Computed values

1. Mn2Ge (space group P6_3/mmc, #194), +1% biaxial strain parallel to (0001): r2SCAN meta-GGA net magnetization 2.18 Bohr magnetons per atom
2. Co2Cu2Al (space group I4/mmm, #139): DFT (PBEsol) net magnetization 0.26 Bohr magnetons per atom
3. MnGa4 (space group Im-3m, #229), +2% biaxial strain parallel to (111): r2SCAN meta-GGA net magnetization 0.00 Bohr magnetons per atom
4. MoGaOCl4 (space group C2, #5): DFT-LDA net magnetization 0.14 Bohr magnetons per atom